Computed values

Crystal, Space group, Case, Theory, Result
Ni6Cu5Al, Immm, -, GGA-PBEsol, volume 11 Å³/atom
Sc6Ru5Co, "Immm, no. 71", "point defect v_Sc⁰ (next to 2 Co and 6 Ru), pure-element reservoirs, 24-atom supercell", r2SCAN+rVV10, formation energy 5.1 eV
(10-10)-oriented MnNiSe2 surface, "P-3m1, no. 164", 6.3 Å thick, r2SCAN+rVV10, net magnetic moment 1.5 μB/atom
Mg14YSc, "P4/mmm, no. 123", -, GGA-PBEsol, bulk modulus 40 GPa